Q: What does DFT-r2SCAN give for a phosphorus–phosphorus defect pair (P_C–P_C) in cubic diamond (carbon)?
A: The transition level above valence band (+2/+1) is 2.51 eV.

Task: estimate the DFT-r2SCAN result for an interstitial nickel atom (Ni_i) in amorphous O0.6La0.4 (mean over sites) (remark: the same calculation in HSE06 failed its lab check; a learned potential made the glass).
Answer: transition level above valence band (+4/+3) 0.08 eV, transition level above valence band (+3/+2) 0.62 eV, transition level above valence band (+2/+1) 1.74 eV, transition level above valence band (+1/0) 2.37 eV and transition level above valence band (+4/+2) 0.35 eV

Task: estimate the DD-RSH-CAM result for an interstitial hydrogen atom (H_i) in AlGeP (space group P3m1, trigonal).
Answer: transition level above valence band (+1/-1) 0.68 eV and transition level below conduction band (+1/-1) 0.63 eV

Q: What does DD-RSH-CAM give for a vacancy on the arsenic sublattice (V_As) in CdIn4As4Se (space group R3m, rhombohedral) (site 3a at 0 0 0.05) (remark: further charges may be stable)?
A: The transition level above valence band (+3/+1) is 0.22 eV, the transition level below conduction band (+3/+1) is 0.31 eV, the transition level above valence band (+1/0) is 0.53 eV and the transition level below conduction band (+1/0) is 0.00 eV.

Q: What does DFT-r2SCAN give for Sr on La's site next to a vacancy of Al in rhombohedral LaAlO3 (space group R-3c) (remark: the host may rearrange around Sr_La–v_Al(0); a level of Sr_La–v_Al may be missing)?
A: The transition level above valence band (0/-4) is 0.52 eV.

Task: estimate the r2SCAN with HSE06 band edges result for a tungsten interstitial (W_i) in YWN3 (space group C2/c, monoclinic) (remark: further charges may be stable).
Answer: transition level above valence band (+6/+4) 0.94 eV

Task: estimate the DFT-HSE06 result for a lanthanum–aluminum defect pair (La_Hf–Al_Si) in zircon-type hafnium silicate (remark: the host may rearrange around Al_Si–La_Hf(+1); Al_Si–La_Hf can rearrange into a lower defect).
Answer: transition level above valence band (+1/0) 0.26 eV and transition level below conduction band (+1/0) 6.98 eV

Task: estimate the DFT-HSE06 result for a vacancy on the indium sublattice (V_In) in ordered In0.5Al0.5Sb (space group P-4m2, tetragonal).
Answer: transition level above valence band (+3/+1) 0.19 eV and transition level below conduction band (+3/+1) 1.07 eV

Q: What does r2SCAN with HSE06 band edges give for a niobium dopant on a hafnium site (Nb_Hf) in ordered Hf0.75Zr0.25O2 (space group P-1, triclinic) (site 2i at 0.22 0.21 0.98) (remark: further charges may be stable)?
A: The transition level above valence band (+1/0) is 3.88 eV, the transition level below conduction band (+1/0) is 1.63 eV and the transition level below conduction band (0/-1) is 1.11 eV.

Task: estimate the r2SCAN with HSE06 band edges result for a rhenium dopant on a silicon site (Re_Si) in alpha-silicon nitride (site 6c at 0.08 0.51 0).
Answer: transition level above valence band (0/-1) 3.74 eV, transition level below conduction band (0/-1) 2.40 eV, transition level above valence band (-1/-3) 5.04 eV and transition level below conduction band (-1/-3) 1.10 eV

Q: What does DFT-HSE06 give for Br on S's site in marcasite FeS2 (space group Pnnm)?
A: The transition level above valence band (+1/0) is 1.24 eV, the transition level below conduction band (+1/0) is 1.00 eV, the transition level above valence band (0/-1) is 2.04 eV and the transition level below conduction band (0/-1) is 0.20 eV.

Task: estimate the DFT-HSE06 result for Al on Ge's site next to P on Ge's site in alpha-quartz GeO2 (space group P3121).
Answer: transition level above valence band (+1/0) 0.85 eV and transition level below conduction band (+1/0) 4.70 eV

Task: estimate the r2SCAN with HSE06 band edges result for a hafnium-on-silicon antisite (Hf_Si) in Na2HfSi2O7 (space group P-1, triclinic) (site 2i at 0.19 0.56 0.66).
Answer: transition level above valence band (+1/0) 1.23 eV, transition level below conduction band (0/-1) 0.29 eV and transition level below conduction band (-1/-2) 0.05 eV

Q: What does r2SCAN with HSE06 band edges give for a hydrogen interstitial (H_i) in Hg2P2O7·2H2O (space group P-1, triclinic)?
A: The transition level above valence band (+1/0) is 2.94 eV and the transition level below conduction band (+1/0) is 0.84 eV.

Task: estimate the r2SCAN with HSE06 band edges result for interstitial H in Ba4Sb6O19 (space group I23).
Answer: transition level above valence band (+1/0) 2.73 eV

Task: estimate the DFT-HSE06 result for As vacancy in Cd2SnSiAs4 (space group I-4).
Answer: transition level above valence band (+1/0) 0.57 eV, transition level below conduction band (+1/0) 0.34 eV, transition level above valence band (0/-1) 0.70 eV and transition level below conduction band (0/-1) 0.21 eV

Q: What does DFT-HSE06 give for a selenium-on-tellurium antisite (Se_Te) in ordered GeTe0.5Se0.5 (space group R3m, rhombohedral)?
A: The transition level above valence band (0/-2) is 0.29 eV and the transition level below conduction band (0/-2) is 0.17 eV.

Q: What does DFT-HSE06 give for an interstitial hydrogen atom (H_i) in skutterudite cobalt triarsenide (space group Im-3, cubic)?
A: The transition level above valence band (0/-1) is 0.56 eV and the transition level below conduction band (0/-1) is 0.05 eV.

Q: What does DFT-HSE06 give for an interstitial hydrogen atom (H_i) in Cu2CdGeSe3S (space group Cm, monoclinic) (remark: further charges may be stable)?
A: The transition level above valence band (+1/-1) is 0.96 eV and the transition level below conduction band (+1/-1) is 0.05 eV.

Q: What does r2SCAN with HSE06 band edges give for a europium dopant on a barium site (Eu_Ba) in Ba3NF3 (space group P21/m, monoclinic) (site 2e at 0.08 0.25 0.37)?
A: The transition level above valence band (+2/+1) is 0.28 eV.

Task: estimate the DFT-HSE06 result for Ge vacancy in Ge3N4 (space group P31c) (site 6c at 0.09 0.83 0.3).
Answer: transition level above valence band (+2/0) 0.91 eV, transition level below conduction band (+2/0) 2.89 eV, transition level above valence band (0/-2) 2.85 eV and transition level below conduction band (0/-2) 0.94 eV

Q: What does DFT-HSE06 give for a sulfur-on-indium antisite (S_In) in roquesite (copper indium sulfide)?
A: The transition level above valence band (+1/0) is 0.26 eV, the transition level below conduction band (+1/0) is 0.93 eV, the transition level above valence band (0/-1) is 0.50 eV and the transition level below conduction band (0/-1) is 0.69 eV.

Q: What does DFT-HSE06 give for a vacancy on the tin sublattice (V_Sn) in Ag2CdSnSeS3 (space group Cm, monoclinic)?
A: The transition level above valence band (+2/+1) is 0.55 eV, the transition level below conduction band (+2/+1) is 0.58 eV, the transition level above valence band (+1/0) is 0.82 eV and the transition level below conduction band (+1/0) is 0.31 eV.

Task: estimate the r2SCAN with HSE06 band edges result for interstitial Sr in rock-salt SrO (space group Fm-3m) (remark: further charges may be stable).
Answer: transition level above valence band (+1/0) 4.77 eV

Task: estimate the r2SCAN with HSE06 band edges result for a magnesium dopant on an yttrium site (Mg_Y) in barium yttrium tantalate (space group I4/m, tetragonal).
Answer: transition level above valence band (0/-1) 0.88 eV and transition level below conduction band (0/-1) 4.19 eV

Q: What does DFT-HSE06 give for a vacancy on the aluminum sublattice (V_Al) in Ag2Al2TeS3 (space group C2, monoclinic)?
A: The transition level above valence band (+1/-1) is 0.94 eV and the transition level below conduction band (+1/-1) is 1.66 eV.

Q: What does r2SCAN with HSE06 band edges give for a magnesium interstitial (Mg_i) in β-magnesium molybdate (remark: further charges may be stable)?
A: The transition level above valence band (+1/0) is 4.02 eV and the transition level below conduction band (+1/0) is 1.17 eV.

Q: What does r2SCAN with HSE06 band edges give for a nitrogen interstitial (N_i) in orthorhombic zinc silicon nitride?
A: The transition level above valence band (-1/-3) is 4.82 eV and the transition level below conduction band (-1/-3) is 0.04 eV.

Task: estimate the DFT-HSE06 result for a vacancy on the tin sublattice (V_Sn) in chalcopyrite cadmium tin arsenide (remark: further charges may be stable).
Answer: transition level above valence band (+2/0) 0.00 eV and transition level below conduction band (+2/0) 0.29 eV

Q: What does r2SCAN with HSE06 band edges give for an oxygen dopant on a nitrogen site (O_N) in magnesium boron nitride (space group P63/mmc, hexagonal) (site 2c at 1/3 2/3 0.25)?
A: The transition level above valence band (+1/0) is 2.46 eV.

Task: estimate the DFT-HSE06 result for Sm on Cu's site in Cu2MoSe4 (space group P-42m) (remark: further charges may be stable; 4f levels left out).
Answer: transition level above valence band (+1/0) 1.11 eV and transition level below conduction band (+1/0) 0.24 eV

Task: estimate the r2SCAN with HSE06 band edges result for Ni on Ba's site in NiAs-type BaO (space group P63/mmc).
Answer: transition level above valence band (+2/+1) 0.56 eV